Simulation summary

Within transition-state theory with Eckart tunneling on PW6B95-D3(BJ)//ωB97X-D3(BJ), the gas-phase reaction Si(OCH3)3(CH2CH2CH3) + cyclo[OSiH2OSiH2] → Si(OCH3)2(CH2CH2CH3)(OSiH2OSiH2OCH3) (second reactant: a molecular model of a siloxane ring of two Si; surface modeled: silica) (remark: not checked against measurements; overstated, as the saddle lies below the reactants) is found to have a common logarithm of the high-pressure limiting rate coefficient in cm³ molecule⁻¹ s⁻¹ at 100 °C of -15.6, a common logarithm of the high-pressure limiting rate coefficient in cm³ molecule⁻¹ s⁻¹ at 200 °C of -15.7, a common logarithm of the high-pressure limiting rate coefficient in cm³ molecule⁻¹ s⁻¹ at 300 °C of -15.8 and a common logarithm of the high-pressure limiting rate coefficient in cm³ molecule⁻¹ s⁻¹ at 400 °C of -15.8.
the vapor-phase ligand metathesis of SiHCl₃ with Si₂H₆ giving SiH₂Cl₂ and SiH₃SiH₂Cl was studied in transition-state theory with Eckart tunneling on CCSD(T)//ωB97X-D3(BJ) (remark: not checked against measurements), where its common logarithm of the high-pressure limiting rate coefficient in cm³ molecule⁻¹ s⁻¹ at 100 °C equals -40.8, its common logarithm of the high-pressure limiting rate coefficient in cm³ molecule⁻¹ s⁻¹ at 200 °C equals -35.1, its common logarithm of the high-pressure limiting rate coefficient in cm³ molecule⁻¹ s⁻¹ at 300 °C equals -31.4 and its common logarithm of the high-pressure limiting rate coefficient in cm³ molecule⁻¹ s⁻¹ at 400 °C equals -28.8.
the gas-phase reaction MoOF4 + SiCl(OSiH3)3 → Mo(OSi(OSiH3)3)ClF4 (second reactant: a molecular model of a chloride; surface modeled: silica) was studied in transition-state theory with Eckart tunneling on ωB97M-V//ωB97X-D3(BJ) (remark: not checked against measurements), where its common logarithm of the high-pressure limiting rate coefficient in cm³ molecule⁻¹ s⁻¹ at 100 °C equals -34.0, its common logarithm of the high-pressure limiting rate coefficient in cm³ molecule⁻¹ s⁻¹ at 200 °C equals -30.3, its common logarithm of the high-pressure limiting rate coefficient in cm³ molecule⁻¹ s⁻¹ at 300 °C equals -27.9 and its common logarithm of the high-pressure limiting rate coefficient in cm³ molecule⁻¹ s⁻¹ at 400 °C equals -26.1.
the gas-phase ligand exchange Zn(CH3)2 + SiH2Cl2 → Zn(CH3)Cl + SiH2ClCH3 was studied in transition-state theory with Eckart tunneling on CCSD(T)//ωB97X-D3(BJ) (remark: not checked against measurements; its basis overbinds saddles with such heavy atoms, so the barrier is probably too low), where its common logarithm of the high-pressure limiting rate coefficient in cm³ molecule⁻¹ s⁻¹ at 100 °C equals -27.7, its common logarithm of the high-pressure limiting rate coefficient in cm³ molecule⁻¹ s⁻¹ at 200 °C equals -24.9, its common logarithm of the high-pressure limiting rate coefficient in cm³ molecule⁻¹ s⁻¹ at 300 °C equals -23.0 and its common logarithm of the high-pressure limiting rate coefficient in cm³ molecule⁻¹ s⁻¹ at 400 °C equals -21.7.
the gas-phase abstraction RuCl2(CO)3 + H → RuCl(CO)3 + HCl was studied in transition-state theory with Eckart tunneling on PBE0-D3(BJ)//ωB97X-D3(BJ) (remark: not checked against measurements; in ωB97M-V at 300 °C it's limited by collisions, so only an upper bound; overstated, as the saddle lies below the reactants), where its common logarithm of the high-pressure limiting rate coefficient in cm³ molecule⁻¹ s⁻¹ at 100 °C equals -8.7, its common logarithm of the high-pressure limiting rate coefficient in cm³ molecule⁻¹ s⁻¹ at 200 °C equals -8.6, its common logarithm of the high-pressure limiting rate coefficient in cm³ molecule⁻¹ s⁻¹ at 300 °C equals -8.6 and its common logarithm of the high-pressure limiting rate coefficient in cm³ molecule⁻¹ s⁻¹ at 400 °C equals -8.5.
the gas-phase formation of Zn(SiCl₃)(C₂H₅) and C₂H₆ from Zn(C₂H₅)₂ and SiHCl₃ by silylation was studied in transition-state theory with Eckart tunneling on PW6B95-D3(BJ)//ωB97X-D3(BJ) (remark: not checked against measurements), where its common logarithm of the high-pressure limiting rate coefficient in cm³ molecule⁻¹ s⁻¹ at 100 °C equals -32.6, its common logarithm of the high-pressure limiting rate coefficient in cm³ molecule⁻¹ s⁻¹ at 200 °C equals -29.0, its common logarithm of the high-pressure limiting rate coefficient in cm³ molecule⁻¹ s⁻¹ at 300 °C equals -26.6 and its common logarithm of the high-pressure limiting rate coefficient in cm³ molecule⁻¹ s⁻¹ at 400 °C equals -24.8.
Within transition-state theory with Eckart tunneling on r²SCAN-D4//ωB97X-D3(BJ), the gas-phase protolysis Ti(N(CH3)2)4 + N2H4 → Ti(N(CH3)2)3(NH2NH) + HN(CH3)2 (remark: the same calculation in ωB97M-V missed its lab check on rates) is found to have a common logarithm of the high-pressure limiting rate coefficient in cm³ molecule⁻¹ s⁻¹ at 100 °C of -19.3, a common logarithm of the high-pressure limiting rate coefficient in cm³ molecule⁻¹ s⁻¹ at 200 °C of -18.6, a common logarithm of the high-pressure limiting rate coefficient in cm³ molecule⁻¹ s⁻¹ at 300 °C of -18.0 and a common logarithm of the high-pressure limiting rate coefficient in cm³ molecule⁻¹ s⁻¹ at 400 °C of -17.5.
the gas-phase reaction HfCpCl3 + Si(OCH3)(OSiH3)3 → Hf(OSi(OSiH3)3)Cl3 + cyclo[CH(CH3)CHCHCHCH] (second reactant: a molecular model of a methoxy group; surface modeled: silica) was studied in transition-state theory with Eckart tunneling on r²SCAN-D4//ωB97X-D3(BJ) (remark: not checked against measurements; another of the model's groups binds in the highest saddle, which may lie too low), where its common logarithm of the high-pressure limiting rate coefficient in cm³ molecule⁻¹ s⁻¹ at 100 °C equals -49.8, its common logarithm of the high-pressure limiting rate coefficient in cm³ molecule⁻¹ s⁻¹ at 200 °C equals -43.1, its common logarithm of the high-pressure limiting rate coefficient in cm³ molecule⁻¹ s⁻¹ at 300 °C equals -38.6 and its common logarithm of the high-pressure limiting rate coefficient in cm³ molecule⁻¹ s⁻¹ at 400 °C equals -35.4.
the vapor-phase ligand metathesis of SiHCl₃ with SiH₂Cl₂ giving SiCl₄ and SiH₃Cl was studied in transition-state theory with Eckart tunneling on r²SCAN-D4//ωB97X-D3(BJ) (remark: not checked against measurements), where its common logarithm of the high-pressure limiting rate coefficient in cm³ molecule⁻¹ s⁻¹ at 100 °C equals -39.6, its common logarithm of the high-pressure limiting rate coefficient in cm³ molecule⁻¹ s⁻¹ at 200 °C equals -34.3, its common logarithm of the high-pressure limiting rate coefficient in cm³ molecule⁻¹ s⁻¹ at 300 °C equals -30.9 and its common logarithm of the high-pressure limiting rate coefficient in cm³ molecule⁻¹ s⁻¹ at 400 °C equals -28.4.
the gas-phase reaction between VOCl₃ and H₂ yielding the addition product VH(OH)Cl₃ was studied in transition-state theory with Eckart tunneling on ωB97M-V//ωB97X-D3(BJ) (remark: not checked against measurements; may be far slower at low pressure), where its common logarithm of the high-pressure limiting rate coefficient in cm³ molecule⁻¹ s⁻¹ at 100 °C equals -38.8, its common logarithm of the high-pressure limiting rate coefficient in cm³ molecule⁻¹ s⁻¹ at 200 °C equals -33.4, its common logarithm of the high-pressure limiting rate coefficient in cm³ molecule⁻¹ s⁻¹ at 300 °C equals -29.7 and its common logarithm of the high-pressure limiting rate coefficient in cm³ molecule⁻¹ s⁻¹ at 400 °C equals -27.1.
Within transition-state theory with Eckart tunneling on r²SCAN-D4//ωB97X-D3(BJ), the gas-phase abstraction Rh(acac)(cod) + OH → Rh(CH3C(O)CHC(CH2)O)(cod) + H2O (acac: acetylacetonate, cod: 1,5-cyclooctadiene) (remark: not checked against measurements; part of the path wasn't followed, so the barrier may be higher; overstated, as the saddle lies below the reactants) is found to have a common logarithm of the high-pressure limiting rate coefficient in cm³ molecule⁻¹ s⁻¹ at 100 °C of -9.7, a common logarithm of the high-pressure limiting rate coefficient in cm³ molecule⁻¹ s⁻¹ at 200 °C of -10.5, a common logarithm of the high-pressure limiting rate coefficient in cm³ molecule⁻¹ s⁻¹ at 300 °C of -11.1 and a common logarithm of the high-pressure limiting rate coefficient in cm³ molecule⁻¹ s⁻¹ at 400 °C of -11.4.
the gas-phase ligand exchange Pt(CH3)2(CO)2 + BH3 → PtH(CH3)(CO)2 + BH2CH3 was studied in transition-state theory with Eckart tunneling on PW6B95-D3(BJ)//ωB97X-D3(BJ) (remark: not checked against measurements; overstated, as the saddle lies below the reactants), where its common logarithm of the high-pressure limiting rate coefficient in cm³ molecule⁻¹ s⁻¹ at 100 °C equals -14.5, its common logarithm of the high-pressure limiting rate coefficient in cm³ molecule⁻¹ s⁻¹ at 200 °C equals -14.3, its common logarithm of the high-pressure limiting rate coefficient in cm³ molecule⁻¹ s⁻¹ at 300 °C equals -14.1 and its common logarithm of the high-pressure limiting rate coefficient in cm³ molecule⁻¹ s⁻¹ at 400 °C equals -14.0.
Within transition-state theory with Eckart tunneling on PW6B95-D3(BJ)//ωB97X-D3(BJ), the gas-phase ligand exchange NbF5 + SiH2Cl2 → NbHF4 + SiHCl2F (remark: not checked against measurements) is found to have a common logarithm of the high-pressure limiting rate coefficient in cm³ molecule⁻¹ s⁻¹ at 100 °C of -23.2, a common logarithm of the high-pressure limiting rate coefficient in cm³ molecule⁻¹ s⁻¹ at 200 °C of -21.4, a common logarithm of the high-pressure limiting rate coefficient in cm³ molecule⁻¹ s⁻¹ at 300 °C of -20.3 and a common logarithm of the high-pressure limiting rate coefficient in cm³ molecule⁻¹ s⁻¹ at 400 °C of -19.4.
the gas-phase protolysis RhCp(CO)2 + HI → RhI(CO)2 + CpH was studied in transition-state theory with Eckart tunneling on ωB97M-V//ωB97X-D3(BJ) (remark: this method missed its lab check on rates), where its common logarithm of the high-pressure limiting rate coefficient in cm³ molecule⁻¹ s⁻¹ at 100 °C equals -27.0, its common logarithm of the high-pressure limiting rate coefficient in cm³ molecule⁻¹ s⁻¹ at 200 °C equals -24.3, its common logarithm of the high-pressure limiting rate coefficient in cm³ molecule⁻¹ s⁻¹ at 300 °C equals -22.5 and its common logarithm of the high-pressure limiting rate coefficient in cm³ molecule⁻¹ s⁻¹ at 400 °C equals -21.2.
the gas-phase reaction between Ti(CH₃)Cl₃ and atomic H yielding Ti(CH₃)Cl₂ and HCl by abstraction was studied in transition-state theory with Eckart tunneling on r²SCAN-D4//ωB97X-D3(BJ) (remark: not checked against measurements; a far lower saddle may exist), where its common logarithm of the high-pressure limiting rate coefficient in cm³ molecule⁻¹ s⁻¹ at 100 °C equals -9.6, its common logarithm of the high-pressure limiting rate coefficient in cm³ molecule⁻¹ s⁻¹ at 200 °C equals -9.7, its common logarithm of the high-pressure limiting rate coefficient in cm³ molecule⁻¹ s⁻¹ at 300 °C equals -9.8 and its common logarithm of the high-pressure limiting rate coefficient in cm³ molecule⁻¹ s⁻¹ at 400 °C equals -9.8.
the gas-phase reaction Si(CH3)3(N(CH3)2) + cyclo[OSiH2OSiH2OSiH2OSiH2] → Si(CH3)3(OSiH2OSiH2OSiH2OSiH2N(CH3)2) (second reactant: a molecular model of a siloxane ring of four Si; surface modeled: silica) was studied in transition-state theory with Eckart tunneling on PW6B95-D3(BJ)//ωB97X-D3(BJ) (remark: not checked against measurements), where its common logarithm of the high-pressure limiting rate coefficient in cm³ molecule⁻¹ s⁻¹ at 100 °C equals -30.7, its common logarithm of the high-pressure limiting rate coefficient in cm³ molecule⁻¹ s⁻¹ at 200 °C equals -27.9, its common logarithm of the high-pressure limiting rate coefficient in cm³ molecule⁻¹ s⁻¹ at 300 °C equals -26.1 and its common logarithm of the high-pressure limiting rate coefficient in cm³ molecule⁻¹ s⁻¹ at 400 °C equals -24.8.